DFT results

Ag3Cu7 (110) surface (P4mm, No. 99), slab thickness = 5.8 Å; r2SCAN; surface energy: 1.4 J/m2
In3Al2P3As2 (Imm2), (100) surface, 8.2 Å film; r2SCAN; surface energy: 0.7 J/m2
Hf3Se4 (010) surface (C2/m, No. 12), slab thickness = 8.9 Å; HISS (remark: doubtful: it includes the strain energy of another functional's geometry); surface energy: 0.8 J/m2
η-Ti3N2 (R-3m), (11-20) surface, 7.5 Å film; HSE06 (remark: doubtful: it includes the strain energy of another functional's geometry); surface energy: 2.9 J/m2
CoHf2Sn (100) surface (P2_1/m, No. 11), slab thickness = 16.3 Å; SG4 (remark: doubtful: it includes the strain energy of another functional's geometry); surface energy: 1.5 J/m2
Al2BaSr (100) surface (Cmcm, No. 63), slab thickness = 9.0 Å; MACE-MPA-0 (machine-learned potential); surface energy: 0.5 J/m2
AlBaGa (100) surface (P4/nmm, No. 129), slab thickness = 8.9 Å; optB88-vdW (remark: doubtful: it includes the strain energy of another functional's geometry); surface energy: 0.8 J/m2
F6MgMn2 (0001) surface (R-3, No. 148), slab thickness = 10.1 Å; PBEsol; surface energy: 0.1 J/m2
Au5Cu4Ga2 (100) surface (C2/m, No. 12), slab thickness = 8.5 Å; PBEsol; surface energy: 1.3 J/m2
CdS (100) surface (P4_2/mnm, No. 136), slab thickness = 10.6 Å; PET-MAD-S 1.6 (machine-learned potential); surface energy: 0.3 J/m2
GePtSc (001) surface (Pnma, No. 62), slab thickness = 14.8 Å; HSE06 (remark: doubtful: it includes the strain energy of another functional's geometry); surface energy: 1.9 J/m2
FeGaMnV (110) surface (F-43m, No. 216), slab thickness = 4.0 Å; r2SCAN (remark: doubtful); surface energy: 1.7 J/m2
CdMgS2 (100) surface (P-4m2, No. 115), slab thickness = 10.2 Å; HSE06; surface energy: 0.5 J/m2
FeSiY (100) surface (P4/nmm, No. 129), slab thickness = 8.0 Å; PET-OMat-S (machine-learned potential); surface energy: 1.6 J/m2
B2CRh2Th (100) surface (I4/mmm, No. 139), slab thickness = 3.8 Å; MACE-MPA-0 (machine-learned potential); surface energy: 1.9 J/m2
Cu2Se3Si (010) surface (Cc, No. 9), slab thickness = 5.8 Å; r2SCAN; surface energy: 0.3 J/m2